Simulation summary

compound	system	method	remark	mean Born effective charge Z*<sub>aa</sub> of Sr [e]	average Born effective charge of Sr along the b axis [e]	⟨Z*<sub>cc</sub>⟩ of Sr [e]	mean Born effective charge Z*<sub>aa</sub> of K [e]	average Born effective charge of K along the b axis [e]	⟨Z*<sub>cc</sub>⟩ of K [e]
K/Ta co-substituted Sr<sub>5</sub>Ti<sub>4</sub>O<sub>13</sub> (Ruddlesden-Popper phase, 1 K replacing Sr and 1 Ta replacing Ti in 2 f.u.)	lowest-energy ordering found, stress-free, space group C2, RP reference cell with a ≤ b	PBEsol on r²SCAN+rVV10 geometries	not checked against measurements	2.48	2.48	2.63	1.10	1.11	1.48